AgCu5P in P4/mmm, +4.5% shear strain between [110] and [001] by DFT (PBEsol) -> near-Fermi-level density of states (DOS, window half-width ≈ 0.2 eV) 0.342 states/eV per atom, energy relative to the unstrained structure 3.509 meV per atom, τ 1.952 GPa
Mo4N3 in C2/m by r2SCAN meta-GGA -> near-Fermi-level density of states (DOS, window half-width ≈ 0.2 eV) 0.353 states/eV per atom, isotropic shear modulus μ (Hill approximation) 156.6 GPa, Young's modulus (Voigt–Reuss–Hill average) 406.1 GPa, isotropic Poisson ratio (VRH) 0.296, longitudinal acoustic velocity (polycrystalline average) 7.626 km/s, S-wave velocity of the polycrystalline material 4.102 km/s